Calculations on MnCo3 (10-11) (space group P-6m2, hexagonal) (Mn-terminated, with Co beneath and, on the other side, Co-terminated, with Co and Co beneath) with DFT-r2SCAN yield an average surface energy of 1.96 J m⁻² and a tensile surface stress averaged over both faces and all in-plane directions of 0.4 N/m.